Q: What does DFT (r2SCAN) give for a vanadium dopant on a Ti site (site 2 of 3) in Al8 Ti3 W1 (Amm2) (1 out of 9)?
A: The energy of substitution is 0.8 eV.